With scalar-relativistic LDA, we obtain for a single gas-phase pair of neutral Ag and Ba atoms (lowest electronic state found, head-on collision, by centre-of-mass energy) (remark: not checked against measurements) a minimum approach distance at an energy of 1 eV of 2.097 Å, a minimum approach distance at an energy of 3 eV of 1.971 Å, a minimum approach distance at an energy of 10 eV of 1.749 Å, a minimum approach distance at an energy of 30 eV of 1.502 Å, a minimum approach distance at an energy of 100 eV of 1.223 Å and a minimum approach distance at an energy of 300 eV of 0.983 Å.
Calculations on an isolated pair of neutral Ar and Ru atoms (lowest electronic state found, head-on collision, by centre-of-mass energy) with scalar-relativistic CCSD(T) (remark: not checked against measurements) yield a minimum approach distance at an energy of 3 eV of 1.890 Å, a minimum approach distance at an energy of 10 eV of 1.594 Å, a minimum approach distance at an energy of 30 eV of 1.318 Å, a minimum approach distance at an energy of 100 eV of 1.031 Å, a minimum approach distance at an energy of 300 eV of 0.802 Å and a minimum approach distance at an energy of 1000 eV of 0.563 Å.
Calculations on an isolated pair of neutral Cd and In atoms (lowest electronic state found, head-on collision, by centre-of-mass energy) with scalar-relativistic MP2 (remark: not checked against measurements) yield a minimum approach distance at an energy of 1 eV of 2.255 Å, a minimum approach distance at an energy of 3 eV of 2.047 Å, a minimum approach distance at an energy of 10 eV of 1.776 Å, a minimum approach distance at an energy of 30 eV of 1.516 Å, a minimum approach distance at an energy of 100 eV of 1.235 Å and a minimum approach distance at an energy of 300 eV of 0.977 Å.
With scalar-relativistic r2SCAN, we obtain for an isolated pair of neutral Ti and V atoms (lowest electronic state found, head-on collision, by centre-of-mass energy) (remark: not checked against measurements) a minimum approach distance at an energy of 300 eV of 0.691 Å, a minimum approach distance at an energy of 1000 eV of 0.4945 Å and a minimum approach distance at an energy of 3000 eV of 0.3312 Å.
Calculations on a single gas-phase pair of neutral Al and Ge atoms (lowest electronic state found, head-on collision, by centre-of-mass energy) with scalar-relativistic ωB97M-V (remark: not checked against measurements) yield a minimum approach distance at an energy of 1000 eV of 0.4677 Å and a minimum approach distance at an energy of 3000 eV of 0.3106 Å.
Calculations on a single gas-phase pair of neutral Ru and Ir atoms (lowest electronic state found, head-on collision, by centre-of-mass energy) with scalar-relativistic r2SCAN (remark: not checked against measurements; lacks spin-orbit coupling, which matters here) yield a minimum approach distance at an energy of 1 eV of 1.740 Å, a minimum approach distance at an energy of 3 eV of 1.679 Å, a minimum approach distance at an energy of 10 eV of 1.552 Å, a minimum approach distance at an energy of 30 eV of 1.387 Å and a minimum approach distance at an energy of 100 eV of 1.170 Å.
With scalar-relativistic LDA, we obtain for a single gas-phase pair of neutral N and Cr atoms (lowest electronic state found, head-on collision, by centre-of-mass energy) (remark: not checked against measurements) a minimum approach distance at an energy of 1000 eV of 0.3491 Å and a minimum approach distance at an energy of 3000 eV of 0.2163 Å.
With scalar-relativistic LDA, we obtain for a single gas-phase pair of neutral Rh and Hg atoms (lowest electronic state found, head-on collision, by centre-of-mass energy) (remark: not checked against measurements) a minimum approach distance at an energy of 1 eV of 2.026 Å, a minimum approach distance at an energy of 3 eV of 1.917 Å, a minimum approach distance at an energy of 10 eV of 1.729 Å, a minimum approach distance at an energy of 30 eV of 1.507 Å, a minimum approach distance at an energy of 100 eV of 1.236 Å and a minimum approach distance at an energy of 300 eV of 0.986 Å.
Calculations on an isolated pair of neutral Se atoms (lowest electronic state found, head-on collision, by centre-of-mass energy) with scalar-relativistic CCSD(T) (remark: not checked against measurements) yield a minimum approach distance at an energy of 1 eV of 1.726 Å, a minimum approach distance at an energy of 3 eV of 1.665 Å, a minimum approach distance at an energy of 10 eV of 1.528 Å, a minimum approach distance at an energy of 30 eV of 1.334 Å, a minimum approach distance at an energy of 100 eV of 1.066 Å and a minimum approach distance at an energy of 300 eV of 0.823 Å.
With scalar-relativistic r2SCAN, we obtain for a single gas-phase pair of neutral He and Ca atoms (lowest electronic state found, head-on collision, by centre-of-mass energy) (remark: not checked against measurements) a minimum approach distance at an energy of 1 eV of 1.854 Å, a minimum approach distance at an energy of 3 eV of 1.491 Å, a minimum approach distance at an energy of 10 eV of 1.164 Å, a minimum approach distance at an energy of 30 eV of 0.856 Å, a minimum approach distance at an energy of 100 eV of 0.557 Å and a minimum approach distance at an energy of 300 eV of 0.3665 Å.
With scalar-relativistic CCSD(T), we obtain for a single gas-phase pair of neutral Na and S atoms (lowest electronic state found, head-on collision, by centre-of-mass energy) (remark: not checked against measurements) a minimum approach distance at an energy of 1000 eV of 0.3728 Å and a minimum approach distance at an energy of 3000 eV of 0.2286 Å.
With scalar-relativistic LDA, we obtain for a single gas-phase pair of neutral Mg and In atoms (lowest electronic state found, head-on collision, by centre-of-mass energy) (remark: not checked against measurements) a minimum approach distance at an energy of 1000 eV of 0.519 Å and a minimum approach distance at an energy of 3000 eV of 0.3491 Å.
Calculations on a single gas-phase pair of neutral Os and Pt atoms (lowest electronic state found, head-on collision, by centre-of-mass energy) with scalar-relativistic Hartree-Fock (remark: not checked against measurements) yield a minimum approach distance at an energy of 1000 eV of 0.776 Å and a minimum approach distance at an energy of 3000 eV of 0.587 Å.
Calculations on an isolated pair of neutral Ge and Pb atoms (lowest electronic state found, head-on collision, by centre-of-mass energy) with scalar-relativistic ωB97M-V (remark: not checked against measurements; lacks spin-orbit coupling, which matters here) yield a minimum approach distance at an energy of 1 eV of 1.976 Å, a minimum approach distance at an energy of 3 eV of 1.864 Å, a minimum approach distance at an energy of 10 eV of 1.662 Å, a minimum approach distance at an energy of 30 eV of 1.433 Å and a minimum approach distance at an energy of 100 eV of 1.167 Å.
Calculations on a single gas-phase pair of neutral Mg and Sb atoms (lowest electronic state found, head-on collision, by centre-of-mass energy) with scalar-relativistic r2SCAN (remark: not checked against measurements; the basis may hold a barely bound electron too tightly) yield a minimum approach distance at an energy of 3000 eV of 0.3548 Å.
Calculations on an isolated pair of neutral B and Ge atoms (lowest electronic state found, head-on collision, by centre-of-mass energy) with scalar-relativistic MP2 (remark: not checked against measurements) yield a minimum approach distance at an energy of 1000 eV of 0.3388 Å and a minimum approach distance at an energy of 3000 eV of 0.2054 Å.
With scalar-relativistic PBE0, we obtain for a single gas-phase pair of neutral Sc and Pd atoms (lowest electronic state found, head-on collision, by centre-of-mass energy) (remark: not checked against measurements) a minimum approach distance at an energy of 1000 eV of 0.591 Å and a minimum approach distance at an energy of 3000 eV of 0.4051 Å.
Calculations on a single gas-phase pair of neutral V and Y atoms (lowest electronic state found, head-on collision, by centre-of-mass energy) with scalar-relativistic CCSD(T) (remark: not checked against measurements; less sure, as one determinant describes the pair poorly) yield a minimum approach distance at an energy of 1 eV of 1.833 Å and a minimum approach distance at an energy of 3 eV of 1.698 Å.
With scalar-relativistic MP2, we obtain for a single gas-phase pair of neutral Si and Sc atoms (lowest electronic state found, head-on collision, by centre-of-mass energy) (remark: not checked against measurements) a minimum approach distance at an energy of 1000 eV of 0.4349 Å and a minimum approach distance at an energy of 3000 eV of 0.2786 Å.
With scalar-relativistic CCSD(T), we obtain for an isolated pair of neutral Cu and In atoms (lowest electronic state found, head-on collision, by centre-of-mass energy) (remark: not checked against measurements; less sure, as one determinant describes the pair poorly) a minimum approach distance at an energy of 100 eV of 1.103 Å.
With scalar-relativistic Hartree-Fock, we obtain for a single gas-phase pair of neutral V and Cs atoms (lowest electronic state found, head-on collision, by centre-of-mass energy) (remark: not checked against measurements) a minimum approach distance at an energy of 3000 eV of 0.4377 Å.
With scalar-relativistic LDA, we obtain for an isolated pair of neutral Ag and Te atoms (lowest electronic state found, head-on collision, by centre-of-mass energy) (remark: not checked against measurements) a minimum approach distance at an energy of 1000 eV of 0.721 Å and a minimum approach distance at an energy of 3000 eV of 0.522 Å.
With scalar-relativistic PBE0, we obtain for a single gas-phase pair of neutral Kr and Ir atoms (lowest electronic state found, head-on collision, by centre-of-mass energy) (remark: not checked against measurements; lacks spin-orbit coupling, which matters here) a minimum approach distance at an energy of 1 eV of 2.154 Å, a minimum approach distance at an energy of 3 eV of 1.928 Å, a minimum approach distance at an energy of 10 eV of 1.690 Å, a minimum approach distance at an energy of 30 eV of 1.448 Å and a minimum approach distance at an energy of 100 eV of 1.178 Å.
With scalar-relativistic ωB97M-V, we obtain for a single gas-phase pair of neutral Cl and Lu atoms (lowest electronic state found, head-on collision, by centre-of-mass energy) (remark: not checked against measurements) a minimum approach distance at an energy of 1000 eV of 0.581 Å and a minimum approach distance at an energy of 3000 eV of 0.4122 Å.